formula	space group	theory	result
monoclinic KHg3F7	C2/m, monoclinic	r2SCAN shifted to the HSE06 gap	long-wavelength refractive index 1.68; ε∞ 2.81; optical constant n at 589 nm 1.71; long-wavelength birefringence 0.050; Δn(589 nm) 0.058; νd 28
monoclinic Mg8IrAu2	C2/m, monoclinic	r2SCAN	electronic density of states N(EF) with SO coupling 0.35 per eV per atom
monoclinic Ga2AlCrSe6	C2/c, monoclinic	r2SCAN	total magnetic moment per atom 0.00 μB/atom
monoclinic Pd8Ga2Al	C2/m, monoclinic	r2SCAN	product of resistivity and electron mean free path along the least favourable axis 15.6 ×10⁻¹⁶ Ω m²
tetragonal Dy5Au2Sb	I4/mcm, tetragonal	r2SCAN	elastic constant C11 104 GPa; elastic constant C12 54.2 GPa; elastic constant C13 57.6 GPa; elastic constant C33 92.8 GPa; elastic constant C44 41.9 GPa; elastic constant C66 19.9 GPa
monoclinic Rh2Pd3Pt2	C2/m, monoclinic	r2SCAN	saturation magnetisation μ_0M_s 0.52 T; spin polarization at EF -9 %
tetragonal Sc2Ti2CBi2	I4/mmm, tetragonal	r2SCAN	incompressibility 76 GPa
tetragonal Zr2NbFe5B2	P4/mbm, tetragonal	r2SCAN	distance between the nearest iron and boron atoms 2.10 Å; distance between the nearest niobium and iron atoms 2.55 Å; distance between the nearest zirconium and boron atoms 2.60 Å